Computed values

formula & case & functional & remark & core-level C 1s binding-energy shift (relative to C bonded to H, 2 C and Ru in gaseous RuCp2) [eV] \\
\hline
(101)-oriented α-cristobalite SiO2 with a single-silanol surface concentration of 4.9 × 10¹⁴ cm⁻² & C atom (in a molecule with no bond to the surface; bonded to H, 2 C and Ru; one of 10 alike) of intact adsorbed RuCp2, coverage 0.61 per nm² & PBEsol ΔSCF on r²SCAN+rVV10 geometries & not checked against measurements & 0.11 \\